DFT results

Fe2ScSi2 (I4/mmm) / r²SCAN / enthalpy of formation -0.54 eV/atom
schreibersite (NiFe2P) / r²SCAN / enthalpy of formation -0.31 eV/atom
MoSr3O6 (P-1) / r²SCAN / enthalpy of formation -2.84 eV/atom
Sn3Pd2Mn (P-4m2) / r²SCAN / enthalpy of formation -0.36 eV/atom
Ruddlesden-Popper Fe2Sr3O6 / r²SCAN / enthalpy of formation -2.52 eV/atom [experiment: formation enthalpy -684.6 kcal/mol, or -2.699 eV/atom (298 K)]
orthorhombic Cu3YbBa2O7 / r²SCAN / enthalpy of formation -1.98 eV/atom
PdHgTl2F6 (Fm-3m) / r²SCAN / enthalpy of formation -1.68 eV/atom
AlB2-type YSi2 / r²SCAN / enthalpy of formation -0.55 eV/atom
In3CoHf5 (P63/mcm) / r²SCAN / enthalpy of formation -0.23 eV/atom
CdAsP (P4322) / r2SCAN+rVV10 / enthalpy of formation -0.15 eV/atom
BaSrF4 (P4mm) / r2SCAN+rVV10 / enthalpy of formation -4.18 eV/atom
V4MgO5 (P3m1) / r2SCAN+U / enthalpy of formation -2.29 eV/atom